clean Si(001)-(2×1) whose top two atomic layers are Ge, neutral S atom on Si's site, 2.36 nm² surface cell / r2SCAN+rVV10 (remark: this method missed its lab check; may include the trapping of the dopant's carrier) / layer-9-to-layer-3 segregation energy, inter-row position, negative values favour segregation: -0.57 eV / energy of the atom in the third layer under a dimer row relative to the ninth layer: -1.39 eV / E_seg(9→4), inter-row site, negative = favourable: -0.21 eV
clean Si(001)-2x1, Sb top layer, neutral Bi atom on Si's site, 2.36 nm² surface cell / rev-vdW-DF2//r2SCAN+rVV10 (remark: r2SCAN+rVV10 missed its lab check) / layer-9-to-layer-3 segregation energy, inter-row position, negative values favour segregation: -0.21 eV / E_seg(9→4), inter-row site, negative = favourable: -0.15 eV / energy of the atom in the sixth layer relative to the ninth layer: -0.03 eV